Calculated properties

formula & space group & case & theory & remark & result \\
\hline
LuScSi & I4/mmm & - & DFT-LDA & - & DOS near EF (about ±0.2 eV) 1.241 states/eV per atom \\
TaWIr6 & P-6m2 & -2% isotropic strain within the (0001) plane & r²SCAN & - & DOS near EF (about ±0.2 eV) 0.452 states/eV per atom; strain energy Es 29.01 meV/atom; mean in-plane stress σ∥ (positive = tensile) -16.25 GPa \\
Pt2In3 & P-3m1 & - & AM05 & - & DOS near EF (about ±0.2 eV) 0.237 states/eV per atom \\
IrCo2PdSi4 & Pmmm & - & r²SCAN & - & DOS near EF (about ±0.2 eV) 0.484 states/eV per atom \\
A15 V3Ir & - & +4.5% [110]/[001] shear strain & rMGGAC & doubtful: the run may have ended in a false, metastable or unconverged electronic or spin state & DOS near EF (about ±0.2 eV) 0.642 states/eV per atom \\
Ti3Co2PtSi3 & Cm & +2% axial strain in the [001] direction & GGA-PBEsol & - & DOS near EF (about ±0.2 eV) 0.707 states/eV per atom; strain energy Es 2.841 meV/atom; uniaxial tensile stress (negative in compression) 3.285 GPa \\
La5CoSn & P4/mmm & -3.6% isotropic strain within the (001) plane & GGA-PBEsol & doubtful & DOS near EF (about ±0.2 eV) 1.161 states/eV per atom \\
HfTaSeTe3 & Pm & +1% biaxial strain in the (001) plane & HISS & - & DOS near EF (about ±0.2 eV) 0.335 states/eV per atom \\
SrHg5Bi4 & P-3m1 & - & HSE & - & DOS near EF (about ±0.2 eV) 0.275 states/eV per atom \\
Hf3Pt & Pm-3n & with the lattice vectors of Ti3Pt & HSE & - & DOS near EF (about ±0.2 eV) 0.582 states/eV per atom \\
Cr5Ir & P4/mmm & +1.5% isotropic strain within the (001) plane & r²SCAN & doubtful & DOS near EF (about ±0.2 eV) 0.561 states/eV per atom; spin polarisation in the vicinity of the Fermi level 60.87 %; maximum local spin moment 2.057 Bohr magnetons \\
YRu2Cd3 & P6/mmm & - & GGA-PBEsol & - & DOS near EF (about ±0.2 eV) 1.024 states/eV per atom; Hill shear modulus 39.01 GPa; isotropic Young's modulus in the Voigt–Reuss–Hill (VRH) scheme 105.6 GPa; elastic stiffness c11 153.8 GPa; elastic stiffness c12 106.4 GPa; elastic stiffness c13 84.44 GPa \\
VHg & P21/m & on the lattice of VAu & GGA-PBEsol & doubtful & DOS near EF (about ±0.2 eV) 0.910 states/eV per atom; ⟨vF⟩ 2.913 10⁵ m/s \\
ordered Sn1.5Si1.5C & P3m1 & - & GGA-PBEsol & - & DOS near EF (about ±0.2 eV) 0.323 states/eV per atom \\
MoRh3Al2 & P4/mmm & - & DFT-LDA & doubtful: the average over energy may be far from the value at the Fermi level itself, and can even change the other way & DOS near EF (about ±0.2 eV) 0.402 states/eV per atom \\
Co2VGeSi2 & P4/mmm & - & r²SCAN & - & DOS near EF (about ±0.2 eV) 0.456 states/eV per atom; spin polarisation in the vicinity of the Fermi level -8.92 %; maximum local spin moment 0.538 Bohr magnetons \\